Ba₂UCdO₆ in Fm3̄m, #225 / DFT-r2SCAN / formation energy from the elements -2.95 eV atom⁻¹